We ran RS-DDH on AuCaRbS2 (#67) and found that its computed band gap is 4.0 eV.